Simulation summary

compound, space group, method, avg. distance from Au to its 9 NNs [Å]
monoclinic Co2Au2In3Al3, Pm, PBE, 2.786